With PBE+D3(BJ), we obtain for a sheet of TiSn2S4Se2 (C2/m) (1 layer) a work function of 5.74 eV.
With GGA-PBE, we obtain for Ga2Al2P3As (Amm2, No. 38) a lattice constant a of 3.935 Å, a lattice constant b of 7.871 Å, a lattice constant c of 11.12 Å, a density of 3.484 g/cm³, a mean distance to the nearest neighbour of 2.394 Å and a mean distance from Ga to its 4 nearest neighbours of 2.413 Å.